Calculated properties

[LAK on r2SCAN geometries] amorphous InGaZnO4, Zn atom (bonded to 4 O; 3.88 Å from the defect) at interstitial H (charge -1; as H on metal; nearest metals Zn at 1.7 Å, Ga at 1.8 Å, Zn at 2.7 Å, Ga at 2.9 Å and Zn at 3.0 Å) (remark: such values missed their lab check; a learned potential made the glass; usually not the lowest form at this charge): quadrupole coupling C_Q of ⁶⁷Zn = 42.0 MHz